- KSi in I41/acd: phonons at Γ and the response to a field (r2SCAN) relative permittivity εr (static, AMSET input) 10.4, effective polar optical phonon energy ħω_po 20 meV